Computed values

Task: estimate the HISS result for O_As defect near the interface between Al2O3 and As-terminated In0.5Ga0.5As(001) (7.3 Å into the In0.5Ga0.5As from interface 1, the upper As-terminated (001) face of In0.5Ga0.5As against Al2O3, at a site bonded to 2 Ga + 2 In) (remark: one site in one model; a metastable level in HSE06; the same calculation in HSE06 missed its lab check).
Answer: thermodynamic charge transition level ε(0/-1) referenced to the In0.5Ga0.5As valence band maximum 0.59 eV